DFT results

formula & case & functional & remark & Hirshfeld-partitioned spin magnetization on Rh [Bohr magnetons] & total spin magnetic moment [Bohr magnetons] \\
\hline
one rhodium atom on an unsupported 1T-ZrS₂ monolayer with two sulfur vacancies, one on each side, at the closest possible distance & most stable binding configuration & r²SCAN+rVV10 & the spin state depends on the k-mesh & 0.00 & 1 \\